First-principles data

Na2Zn(CO3)2 [R-3]
functional: Boltzmann equation in r²SCAN
mean lattice thermal conductivity in r2SCAN at 300 K: 2.61 W/(m K)

titanium ruthenium copper antimonide (Ti3Ru2CuSb3) [Imm2], temperature: 300
functional: Boltzmann equation in r²SCAN
mean lattice thermal conductivity in r2SCAN at 300 K: 11.93 W/(m K)

lithium tantalum oxide (LiTaO2) [P6_3/mmc], temperature: 300
functional: Boltzmann equation in r²SCAN
mean lattice thermal conductivity in r2SCAN at 300 K: 13.0 W/(m K)

corundum-type rhodium(III) oxide, temperature: 300
functional: Boltzmann equation in r²SCAN
mean lattice thermal conductivity in r2SCAN at 300 K: 66.2 W/(m K)